DFT results

Compound	Case	Theory	Remark	Thermochemical threshold at 0 K [eV]
dissociative electron attachment to gas-phase SnH$_3$(OH) yielding H⁻ and SnH$_2$(OH)	-	PBE0-D3(BJ)//ωB97X-D3(BJ)	not checked against measurements	2.43
dissociative attachment (e + LaS → La + S⁻, gas phase)	-	ωB97M-V//ωB97X-D3(BJ)	not checked against measurements; includes a large, rough spin-orbit shift; an atom's spin-orbit lowering may be too small	3.48
the gas-phase dissociative ionization e⁻ + SnO(OH) → SnO⁺ + OH + 2 e⁻	-	CCSD(T)//ωB97X-D3(BJ)	not checked against measurements	11.53
gas-phase electron-impact dissociative ionization e + IrOBr$_4$ → IrBr$_4$⁺ + O + 2e	-	PBE0-D3(BJ)//ωB97X-D3(BJ)	not checked against measurements	11.67
formation of the InHCl⁺/F⁻ ion pair in electron collisions with free InHFCl molecules	-	B2GP-PLYP-D3(BJ)//ωB97X-D3(BJ)	not checked against measurements	8.77
electron attachment to an isolated CF$_3$SF$_5$ molecule with dissociation into neutral SF$_5$ and the CF$_3$⁻ anion	parent molecule: trifluoromethylsulfur pentafluoride	PBE0-D3(BJ)//ωB97X-D3(BJ)	not checked against measurements	1.03
reaction CH$_2$FBr(g) + e⁻ → CH$_2$F⁻(g) + Br(g)	-	ωB97M-V//ωB97X-D3(BJ)	not checked against measurements	2.66
gas-phase dissociative electron attachment e⁻ + SiH2(OiPr) → SiH(OiPr)⁻ + H	-	B2GP-PLYP-D3(BJ)//ωB97X-D3(BJ)	not checked against measurements	1.99
gas-phase dissociative electron attachment e⁻ + Mo(NtBu)2(NMe2)2 → Mo(NtBu)2(NMe2) + NMe2⁻	-	ωB97M-V//ωB97X-D3(BJ)	not checked against measurements	2.63
the gas-phase dissociative electron attachment e⁻ + MoO2(Me-amd) → MoO(Me-amd)⁻ + O	Me-amd: N,N'-dimethylacetamidinato	ωB97M-V//ωB97X-D3(BJ)	not checked against measurements; a ground state's spin is unsure	6.41
gas-phase DEA channel SnCl$_2$(NH$_3$) + e⁻ → SnCl(NH$_3$)⁻ (as loosely bound fragments) + Cl	-	CCSD(T)//ωB97X-D3(BJ)	not checked against measurements	3.20
the gas-phase dissociative electron attachment e⁻ + WH2F → WHF⁻ + H	-	CCSD(T)//ωB97X-D3(BJ)	not checked against measurements; a ground state's spin is unsure	1.76